Simulation summary

[r2SCAN] orthorhombic VO₅As [Pnma], paired As-on-V and V-on-As antisites, charge: 0: close anti-site pair energy = 1.36 eV
[r2SCAN] orthorhombic Pd₄Hf₃P₃ [Pnma], (001)-oriented surface, top layer Pd, then Pd₂P: mean of the two principal surface stresses (tension positive) = 1.4 N/m
[r2SCAN] Sr2Ir [Fm-3m], (111) surface, ending in Sr over Ir: work function Φ = 2.38 eV
[r2SCAN] triclinic In₂O₅P [P-1], (01-1)-oriented surface, top layer O, then O and In: surface energy γ = 1.12 J/m2
[r2SCAN] brownmillerite Al₂Ca₂O₅, neutral Al monovacancy, 4b site (0.25, 0.57, 0.04), under Al-rich conditions: unrelaxed formation energy E_f = 13.02 eV, change in net magnetisation = 1 μ_B
[HSE06] orthorhombic Si₂ON₂ [Cmc2₁], F replacing N: E(+2/0) - E_VBM = 2.67 eV, E_CBM - E(+2/0) = 3.91 eV, E(0/-1) - E_VBM = 4.47 eV, E_CBM - E(0/-1) = 2.12 eV, E(-1/-2) - E_VBM = 4.63 eV, E_CBM - E(-1/-2) = 1.96 eV
[r2SCAN] trigonal ScBiTeO₆ [P-31c], (0001)-oriented surface, top layer half a plane of Bi, then 3 O, from the bulk band edges: ionization potential (IP) = 5.56 eV
[HSE06] monoclinic ZrO2 [P21/c], vacancy of Zr next to interstitial H (remark: the host may rearrange around v_Zr–H_i(+1); the host may rearrange around v_Zr(0); v_Zr can rearrange into a lower defect): complex binding energy (energy cost of separating the pair) for (V_Zr–Hᵢ)⁺¹ formed from V_Zr⁰ + Hᵢ⁺¹ = 1.07 eV